| Formula | Symmetry | Case | Theory | Remark | Polycrystalline P-wave velocity [km/s] | Transverse sound velocity v_t of the polycrystalline aggregate [km/s] | Debye temperature derived from elastic moduli [K] |
|---|---|---|---|---|---|---|---|
| Fr2TlInCl6 | Fm-3m, #225 | - | PET-MAD-S 1.6+D3(BJ) (machine-learned potential) | - | 2.633 | 1.300 | 135.1 |
| pyrite-type ruthenium disulfide | Pa-3, #205 | under 3 GPa | PET-OMAD-S (machine-learned potential) | - | 7.442 | 4.384 | 596.9 |
| YMoO4 | C2/c, #15 | - | PBEsol | - | 6.721 | 3.539 | 515.9 |
| Pd7In | Fm-3m, #225 | - | PET-MAD-S 1.6 (machine-learned potential) | - | 4.282 | 1.909 | 257.8 |
| La6In2NO | Fm-3m, #225 | - | PET-OMAD-S (machine-learned potential) | - | 3.812 | 1.984 | 223.0 |
| Pt3CdAg | P2/m, #10 | - | r2SCAN | - | 4.001 | 1.830 | 242.9 |
| MgCd3Te2S2 | Fmm2 | - | HSEsol | - | 3.838 | 1.813 | 198.9 |
| K3BAsP | Cc, #9 | - | PBEsol | - | 3.652 | 1.889 | 204.6 |
| Ba4C3F | Pm-3m, #221 | - | SevenNet-0 (machine-learned potential) | doubtful: the cell is unstable against strain in DFT | 3.820 | 1.933 | 217.9 |
| MgZrAuAg | F-43m, #216 | - | PET-OMAD-S (machine-learned potential) | - | 4.013 | 1.901 | 241.6 |
| InGa2Al2P5 | Imm2 | - | r2SCAN | - | 6.482 | 3.723 | 444.1 |
| Zn3TeO2 | Cmc2_1, #36 | - | PBEsol | - | 4.728 | 2.201 | 295.0 |
| AlGaPSb | Cc | - | LDA | - | 5.371 | 3.089 | 356.2 |
| LaPtSb | F-43m, #216 | - | PET-OMAD-S (machine-learned potential) | - | 3.732 | 1.697 | 192.3 |
| SrCaSb4 | P-1, #2 | - | r2SCAN | - | 3.375 | 1.934 | 203.4 |
| KNaCdSn | F-43m, #216 | - | PET-OMat-S (machine-learned potential) | - | 2.630 | 1.277 | 140.1 |
| Na2Be2AsP | C2/m, #12 | - | PBEsol | - | 6.136 | 3.768 | 475.2 |
| Ti6Li2ZnSn3 | C2/m | - | PBEsol | - | 5.296 | 2.915 | 377.9 |
| LiPd2Cu9 | P-3m1, #164 | - | r2SCAN | - | 4.848 | 2.354 | 342.4 |
| Si2Te3S | C2, #5 | - | PBEsol | - | 2.779 | 1.642 | 174.7 |
| NiCuTe | F-43m, #216 | - | PET-OMat-S (machine-learned potential) | - | 3.934 | 1.469 | 193.4 |
| Rb2LiLuF6 | Fm-3m | - | PET-MAD-S 1.6 (machine-learned potential) | - | 3.847 | 2.101 | 282.6 |
| LuTi2Al2Ga2 | Imm2, #44 | - | PBEsol | - | 5.532 | 3.268 | 418.2 |
| La4Pd3PtBi4 | P-43m | - | PET-OMat-S (machine-learned potential) | - | 3.521 | 1.878 | 205.2 |